DFT results

DFT (r2SCAN) gives hexagonal La3Mg3Ir2In in P-62m, No. 189 an electrons per atom (filled shells, In 5s) of 1.4, a band centre from the Fermi level (filled shells, In 5s) of -5.92 eV, an electrons per atom (filled shells, In 5p) of 3.3 and a band centre from the Fermi level (filled shells, In 5p) of -1.88 eV.
DFT (r2SCAN) gives CaIn3 in P63/mmc a reflectance (450 nm) of 73 %, a reflectance (550 nm) of 79 %, a reflectance (633 nm) of 81 % and a reflectance (650 nm) of 81 %.
r2SCAN+rVV10 gives tetragonal KMgBi in P4/nmm, No. 129 a mean electron effective mass of 0.11 m_e.
DFT (r2SCAN) gives orthorhombic HoWC2 in Pnma, No. 62 a volume of 12.8 Å³/atom.
r2SCAN+rVV10 predicts that the 155Gd Mössbauer spectrum of KGdNb6Cl18 in R3 has an isomer shift against a source in SmPd3 (Gd) of 0.54 mm/s, a quadrupole coupling (Gd) of -0.43 mm/s, a field gradient Vzz (Gd) of -0.97 ×10²¹ V/m² and a field gradient's asymmetry (Gd) of 0.00.
DFT (r2SCAN) gives rhombohedral CeZnN2 in R-3m, No. 166 a mean Bader charge (Ce) of 2.14 e, a mean Bader charge (Zn) of 0.84 e and a mean Bader charge (N) of -1.49 e.
DFT (r2SCAN) predicts that orthorhombic CaYIr6B4 in Pmmm, No. 47 has an elastic constant (C44) of 141 GPa, an elastic constant (C55) of 139 GPa and an elastic constant (C66) of 139 GPa.
hybrid DFT (HSE06) gives monoclinic KUSiO5(OH) in P21, No. 4 a computed least direct gap of 4.21 eV, a computed band gap with spin-orbit coupling of 3.94 eV and a computed least direct gap with spin-orbit coupling of 3.94 eV.